First-principles data

Calculations on a (31-1)-oriented monoclinic Ti2Mo2C3 surface (space group C2/m, #12) with r²SCAN yield an adsorption energy of CO by r2SCAN of -2.09 eV.